First-principles data

r²SCAN with HSE06 band edges run on Ra2In2O5 (space group Ima2), Ra-on-In antisite defect (RaIn), site 4b at 0.25 0.56 0.02, in the growth that favours it most (remark: further charges may be stable) finished: formation energy with the Fermi level at midgap = 1.57 eV
r²SCAN with HSE06 band edges run on Zn5Se4S (space group R3m), Se on Zn's site, site 3a at 0 0 0.6, in the growth that favours it most finished: formation energy with the Fermi level at midgap = 1.81 eV